Computed values

## the gas-phase abstraction CuCl + GeH3 → Cu + GeH3Cl
transition-state theory with Eckart tunneling on PBE0-D3(BJ)//ωB97X-D3(BJ) results
remark: not checked against measurements; overstated, as the saddle lies below the reactants
log10 of the high-pressure-limit rate constant (cm³ molecule⁻¹ s⁻¹) at 100 °C: -9.5
log10 of the high-pressure-limit rate constant (cm³ molecule⁻¹ s⁻¹) at 200 °C: -9.4
log10 of the high-pressure-limit rate constant (cm³ molecule⁻¹ s⁻¹) at 300 °C: -9.4
log10 of the high-pressure-limit rate constant (cm³ molecule⁻¹ s⁻¹) at 400 °C: -9.5

## gas-phase protolysis Ti(N(CH3)2)4 + (CH3)3CNH2 → Ti((CH3)3CNH)(N(CH3)2)3 + HN(CH3)2
transition-state theory with Eckart tunneling on ωB97M-V//ωB97X-D3(BJ) results
remark: this method missed its lab check on rates
log10 of the high-pressure-limit rate constant (cm³ molecule⁻¹ s⁻¹) at 100 °C: -23.4
log10 of the high-pressure-limit rate constant (cm³ molecule⁻¹ s⁻¹) at 200 °C: -21.9
log10 of the high-pressure-limit rate constant (cm³ molecule⁻¹ s⁻¹) at 300 °C: -20.9
log10 of the high-pressure-limit rate constant (cm³ molecule⁻¹ s⁻¹) at 400 °C: -20.2

## homogeneous gas reaction in which SiBr4 and BCl3 swap ligands to yield SiBr3Cl and BBrCl2
transition-state theory with Eckart tunneling on ωB97M-V//ωB97X-D3(BJ) results
remark: not checked against measurements
log10 of the high-pressure-limit rate constant (cm³ molecule⁻¹ s⁻¹) at 100 °C: -34.7
log10 of the high-pressure-limit rate constant (cm³ molecule⁻¹ s⁻¹) at 200 °C: -30.5
log10 of the high-pressure-limit rate constant (cm³ molecule⁻¹ s⁻¹) at 300 °C: -27.7
log10 of the high-pressure-limit rate constant (cm³ molecule⁻¹ s⁻¹) at 400 °C: -25.7

## gas-phase ligand exchange Rh(hfac)(CO)2 + AlCl3 → RhCl(CO)2 + Al(hfac)Cl2, hfac: hexafluoroacetylacetonate
transition-state theory with Eckart tunneling on r2SCAN-D4//ωB97X-D3(BJ) results
remark: not checked against measurements; in ωB97M-V at 300 °C it's limited by collisions, so only an upper bound; overstated, as the saddle lies below the reactants; the pair may be trapped as a complex
log10 of the high-pressure-limit rate constant (cm³ molecule⁻¹ s⁻¹) at 100 °C: -9.7
log10 of the high-pressure-limit rate constant (cm³ molecule⁻¹ s⁻¹) at 200 °C: -9.6
log10 of the high-pressure-limit rate constant (cm³ molecule⁻¹ s⁻¹) at 300 °C: -9.9
log10 of the high-pressure-limit rate constant (cm³ molecule⁻¹ s⁻¹) at 400 °C: -10.6

## the gas-phase protolysis Ni(CH2CHCH2)2 + PH3 → Ni(CH2CHCH2)(PH2) + CH3CHCH2
transition-state theory with Eckart tunneling on CCSD(T)//ωB97X-D3(BJ) results
remark: the same calculation in ωB97M-V missed its lab check on rates; a large T1 diagnostic; its basis overbinds saddles with such heavy atoms, so the barrier is probably too low
log10 of the high-pressure-limit rate constant (cm³ molecule⁻¹ s⁻¹) at 100 °C: -24.6
log10 of the high-pressure-limit rate constant (cm³ molecule⁻¹ s⁻¹) at 200 °C: -22.2
log10 of the high-pressure-limit rate constant (cm³ molecule⁻¹ s⁻¹) at 300 °C: -20.6
log10 of the high-pressure-limit rate constant (cm³ molecule⁻¹ s⁻¹) at 400 °C: -19.4

## the gas-phase protolysis Rh(CH3O)2F4 + CH3OH → Rh(CH3O)3F3 + HF
transition-state theory with Eckart tunneling on PBE0-D3(BJ)//ωB97X-D3(BJ) results
remark: the same calculation in ωB97M-V missed its lab check on rates
log10 of the high-pressure-limit rate constant (cm³ molecule⁻¹ s⁻¹) at 100 °C: -19.0
log10 of the high-pressure-limit rate constant (cm³ molecule⁻¹ s⁻¹) at 200 °C: -17.8
log10 of the high-pressure-limit rate constant (cm³ molecule⁻¹ s⁻¹) at 300 °C: -17.1
log10 of the high-pressure-limit rate constant (cm³ molecule⁻¹ s⁻¹) at 400 °C: -16.5

## abstraction reaction SiBr4 + GeH3 → SiBr3 + GeH3Br in the gas phase
transition-state theory with Eckart tunneling on PW6B95-D3(BJ)//ωB97X-D3(BJ) results
log10 of the high-pressure-limit rate constant (cm³ molecule⁻¹ s⁻¹) at 100 °C: -16.9
log10 of the high-pressure-limit rate constant (cm³ molecule⁻¹ s⁻¹) at 200 °C: -16.1
log10 of the high-pressure-limit rate constant (cm³ molecule⁻¹ s⁻¹) at 300 °C: -15.6
log10 of the high-pressure-limit rate constant (cm³ molecule⁻¹ s⁻¹) at 400 °C: -15.2

## protonolysis reaction SiF4(g) + (CH3)3CNH2(g) → SiF3NHC(CH3)3(g) + HF(g)
transition-state theory with Eckart tunneling on ωB97M-V//ωB97X-D3(BJ) results
remark: this method missed its lab check on rates
log10 of the high-pressure-limit rate constant (cm³ molecule⁻¹ s⁻¹) at 100 °C: -26.9
log10 of the high-pressure-limit rate constant (cm³ molecule⁻¹ s⁻¹) at 200 °C: -24.3
log10 of the high-pressure-limit rate constant (cm³ molecule⁻¹ s⁻¹) at 300 °C: -22.6
log10 of the high-pressure-limit rate constant (cm³ molecule⁻¹ s⁻¹) at 400 °C: -21.4